First-principles data

Hf at the Mo(110)/TiN(001) coincidence interface, area per solute 0.84 nm², supercell with 12:10 surface cells, rotation angle 26.2°, in-plane strains in TiN of -1.9% and -4.1% / PBEsol (remark: not checked against measurements; an idealized interface, with no sites tried inside the TiN) / segregation energy at the most stable site, relative to a substitutional site in bulk Mo (negative = favorable segregation): -0.59 eV
Cu at the coincidence interface of Mo(110) with two sheets of graphene, substituting on the most open Mo site, one solute atom per 1.12 nm², matched at 16:22 surface cells, rotated by 6.2°, graphene strained by -0.1% and -2.6% / r²SCAN+rVV10 (remark: not checked against measurements; an idealized interface, with no sites tried inside the graphene) / ΔE_seg (bulk Mo substitutional reference, negative = exothermic segregation): -0.98 eV
Cr at the Σ7 (321)[-111] STGB of bcc Mo, Mo substitutional site, 3.6 Å off the boundary plane, 1 solute/0.93 nm² / r2SCAN (remark: this method missed its lab check) / ΔE_seg (bulk Mo substitutional reference, negative = exothermic segregation): 0.04 eV
zinc at the coincidence boundary joining the (110) planes of molybdenum and body-centred cubic tantalum, most compressed Mo site substituted, 0.63 nm² of interface per solute atom, supercell of 9:8 surface unit cells, rotated 19.5°, strain on Ta 1.1% and 1.1% / r2SCAN (remark: not checked against measurements; an idealized interface, with no sites tried inside the Ta; an atom of the conductor has entered the other material) / ΔE_seg (bulk Mo substitutional reference, negative = exothermic segregation): 0.16 eV
Co at the coincidence interface of Mo(110) with Ru(0001), one solute atom per 1.05 nm², matched at 15:16 surface cells, rotated by 24.7°, Ru strained by 3% and 0.9% / r2SCAN (remark: not checked against measurements; an idealized interface, with no sites tried inside the Ru) / segregation energy at the most stable site, relative to a substitutional site in bulk Mo (negative = favorable segregation): -0.38 eV
Co at the Mo(110)/N-terminated wurtzite AlN(000-1) coincidence interface, area per solute 0.84 nm², supercell with 6:5 surface cells, rotation angle 19.5°, in-plane strains in AlN of 1.4% and -0.6% / r2SCAN (remark: not checked against measurements; an idealized interface, with no sites tried inside the AlN) / segregation energy at the most stable site, relative to a substitutional site in bulk Mo (negative = favorable segregation): -0.54 eV
Cu solute at the CSL-matched Mo(110)‖Ti(0001) interface, solute replacing Mo at its most open site, area per solute 1.05 nm², 15:14 surface unit-cell matching, misorientation 0.4°, Ti ε = 1.4% / -0.6% / r2SCAN (remark: not checked against measurements; an idealized interface, with no sites tried inside the Ti; the partner has distorted; may depend strongly on the coverage) / ΔE_seg (bulk Mo substitutional reference, negative = exothermic segregation): -0.34 eV